First-principles data

When CuPt-ordered GaAlAs2 (space group R3m) (+3.6% uniaxial strain along [0001]) is calculated with GGA-PBE, the energy relative to the unstrained cell is 11.01 meV/atom and the uniaxial stress, positive in tension is 4.164 GPa.